compound	space group	system	theory	lowest optical phonon at the zone centre (negative if imaginary) [cm⁻¹]
Sr2AsF	P4/mmm	biaxial ε_∥ = -1%, (001) plane	SevenNet-l3i5 (machine-learned potential)	35.45
delta-TiH2	-	-2.4% uniaxial deformation along [111]	DFT (LDA)	1144
cinnabar-type HgTe	-	under 2 GPa pressure	DFT-PBEsol	28.10
Pb4SeS3	Pm-3m	biaxial ε_∥ = +2.4%, (001) plane	PET-OMat-S (machine-learned potential)	-68.25
TiO2	P3_221	biaxial ε_∥ = -0.8%, (0001) plane	PET-OMAD-S (machine-learned potential)	25.44
B3NPAs	P3m1	-	PET-MAD-S 1.6 (machine-learned potential)	162.0
GeBi2S2Te2	I-4m2	-	DFT-PBE	-157.2
LiLaTi2O6	I-42m	-	MACE-MPA-0 (machine-learned potential)	-188.6